| crystal | symmetry | system | method | remark | result |
|---|---|---|---|---|---|
| CaYAgAl | F-43m | (110)-oriented surface, t_film = 12.8 Å | DFT-LDA | - | DOS within ~0.2 eV of E_F 0.818 states/eV per atom |
| ScNbSi | I4/mmm | (100)-oriented surface, t_film = 5.7 Å | GGA-PBEsol | - | DOS within ~0.2 eV of E_F 0.960 states/eV per atom |
| La3Al2Sn2 | Immm | (010)-oriented surface, t_film = 6.8 Å | HSE06 hybrid DFT | - | DOS within ~0.2 eV of E_F 0.746 states/eV per atom |
| YbPb3 | Pm-3m | - | r²SCAN+SOC | - | DOS within ~0.2 eV of E_F 1.390 states/eV per atom |
| Li2MgIn | Fm-3m | (110)-oriented surface, t_film = 11.7 Å | GGA-PBEsol | doubtful | DOS within ~0.2 eV of E_F 0.360 states/eV per atom |
| ZrRuNiIn | F-43m | (110) surface, 6.7 Å film | BEEF-vdW | - | DOS within ~0.2 eV of E_F 0.788 states/eV per atom |
| Fe4B3 | C2/c | (001)-oriented surface, t_film = 11.1 Å | r2SCAN meta-GGA | - | DOS within ~0.2 eV of E_F 0.487 states/eV per atom; spin polarization near E_F -14.11 %; largest local magnetic moment (spin contribution) 2.697 μ_B |
| TaWCr2 | Fm-3m | - | rev-vdW-DF2 | - | DOS within ~0.2 eV of E_F 0.623 states/eV per atom; mean Fermi velocity ⟨v_F⟩ 4.912 10⁵ m/s |